crystal & theory & calculated band gap [eV] & experimental value \\
\hline
rock-salt calcium selenide & LDA+SOC & 1.6 & band gap = 3.85 eV (NaCl type, single crystal, 2 K, indirect, X conduction band to Gamma valence band) \\